Computed values

Task: estimate the scalar-relativistic MP2 result for an isolated pair of neutral Te and Ba atoms (lowest electronic state found, head-on collision, by centre-of-mass energy) (remark: not checked against measurements).
Answer: distance of closest approach r0 at E = 1 eV 2.249 Å, distance of closest approach r0 at E = 3 eV 2.157 Å, distance of closest approach r0 at E = 10 eV 1.960 Å, distance of closest approach r0 at E = 30 eV 1.682 Å, distance of closest approach r0 at E = 100 eV 1.335 Å and distance of closest approach r0 at E = 300 eV 1.032 Å

Q: What does HSE06 hybrid DFT give for wurtzite AlN alloyed with Be and Zr at 16.7% and 16.7% of the cation sites, respectively (zero pressure, one Al32Be8Zr8N48 SQS, single-domain state) (remark: the same calculation in r2SCAN+rVV10 missed its lab check)?
A: The piezoelectric tensor component d33 is 14.2 pm/V, the piezoelectric tensor component d31 is -5.3 pm/V, the piezoelectric tensor component d15 is -1.1 pm/V and the d33,f of a substrate-clamped film along the c axis is 9.17 pm/V.

Task: estimate the TASK result for an O vacancy with 2 N in place of 2 O beside it near the interface of amorphous SiO2 on amorphous InGaZnO4 (model 2) (2.3 Å into the amorphous InGaZnO4 from interface 1) (remark: one site in one model; a metastable level in HSE06; the glass itself may hold the carrier; the defect moves or rebonds away from this site; includes a wider rearrangement of the stack; an unsure charge correction; its depth differs with its charge; the same calculation in HSE06 missed its lab check).
Answer: ε(+2/+1) − E_VBM, a-InGaZnO4 0.55 eV

Task: estimate the PBEsol + spin-orbit coupling + Landauer transport result for the bcc W(110)/S (12.3 atoms/nm²)/bcc W(110) interface (stack given from the bottom upwards, close-packed rows aligned) (remark: the same calculation in r2SCAN missed its lab check on sharp joins of pure metals; an idealized interface).
Answer: ASR (area-specific resistance) 32.9 fΩ m², ⟨R⟩, average electron reflection probability 96.1 % and area-normalized Landauer conductance 0.02919 ×10¹⁵ S/m²

Task: estimate the HISS result for interstitial O near the a-HfO2/a-SiO2 interface (1.8 Å into the amorphous HfO2 from interface 2, bonded to 4 Hf at charge +2, bonded to 2 Hf + 1 Si at charge -2) (remark: one site in one model; includes a wider rearrangement of the stack; the defect moves or rebonds away from this site; not converged with the cell's size; the same calculation in HSE06 missed its lab check).
Answer: effective correlation energy U_eff at charge state +1 -0.86 eV and effective correlation energy U_eff at charge state 0 1.48 eV

Q: What does PBE0-D3(BJ) on r2SCAN+rVV10 geometries give for the reaction Ca-O + H2O → Ca-OH + H-O of one molecule with one Ca-O bond in CaMgSi2O6 glass (at one 2.56 Å bond picked as typical, with the attacked Ca bonded to 7 O, and the leaving O to 1 Si, 1 Mg and 2 Ca at angles of 92°, 93° and 96° to the bond) (remark: a learned potential made the glass)?
A: The calculated HOMO–LUMO gap at Γ of the initial molecule-free cell is 6.59 eV.

Task: estimate the ωB97M-V//ωB97X-D3(BJ) result for the gas-phase dissociative electron attachment e⁻ + InCl2(SMe) → InCl(SMe) + Cl⁻ (remark: not checked against measurements).
Answer: thermochemical threshold at 0 K 0.22 eV

Q: What does r2SCAN+rVV10 give for the band of the Al-O stretch of OH bonded to two Al (mixed with the bend of OH bonded to two Al; motion of the slab's own bonds; the higher in wavenumber of 2 such; one mode per cell) at the reacting site after the step O-H* + MoOCl4 → O-MoOCl3* + HCl on hydroxyl-covered (0001) face of alpha-Al2O3 with 15.3 bridged OH groups/nm² (cell area 1.4 nm²) (remark: the product may have lower forms)?
A: The mean length of the bonds involved in the stretch is 1.779 Å and the longitudinal Cartesian force constant between the bonded atoms is 13.7 eV/Å².

Task: estimate the rev-vdW-DF2 result for Hf-site Ti in free-standing 1T-HfS2 single layer.
Answer: favoured charge state q for EF in the middle of the gap 0.00 e

Task: estimate the LAK on r2SCAN geometries result for an O atom (bonded to 3 In; 3.21 Å from the defect) at an O vacancy (charge 0; the missing O was bonded to 2 In and 1 Ga; nearest metals In at 1.4 Å, Ga at 1.7 Å, In at 2.2 Å, Ga at 3.7 Å and Ga at 3.7 Å) in InGaZnO4 in the amorphous phase (remark: such values missed their lab check; a learned potential made the glass).
Answer: electric quadrupole coupling constant C_Q of the O-17 nucleus 4.20 MHz

Q: What does PBE0-D3(BJ)//ωB97X-D3(BJ) give for the gas-phase dissociative electron attachment e⁻ + AlF3(NHMe2) → AlF2(NHMe2)⁻ (as loosely held pieces) + F (remark: not checked against measurements)?
A: The thermochemical threshold at 0 K is 6.01 eV.

Q: What does HISS give for a vacant Ga site neighboring a Sc dopant on a Ga site in GaN (total magnetization (μB): 3 for q = 0, 2 for q = -1) (remark: the spin is unsure; such barriers missed their lab check, and real ones can be far lower)?
A: The Marcus electron-capture barrier, q = 0 is 0.85 eV and the Marcus barrier height for hole trapping at the defect with charge -1 is 0.35 eV.